With hybrid DFT (HSE06), we obtain for the Ca–Nb complex (Ca_Hf–Nb_Hf) in monoclinic hafnium(IV) oxide (P2₁/c) (charge -2, spin 1/2, about C1 symmetry, nucleus: Nb with 7 O at 1.95 to 2.27 Å, part of the defect and with the most spin) (remark: transition-metal guests' couplings missed their lab check; much of the isotropic part may be the PAW potential's error; the PAW potential put a test molecule's isotropic part far off; the orbital term is left out, and may be large) an isotropic ⁹³Nb hyperfine coupling a of -260 MHz.